Computed values

r2SCAN run on PaK5O5 (C2/m, #12) finished: average partial charge on potassium by Bader partitioning = 0.80 e, average partial charge on protactinium by Bader partitioning = 2.83 e, average partial charge on oxygen by Bader partitioning = -1.37 e
r2SCAN run on CoFe7 (Immm, #71) finished: average partial charge on iron by Bader partitioning = 0.04 e, average partial charge on cobalt by Bader partitioning = -0.27 e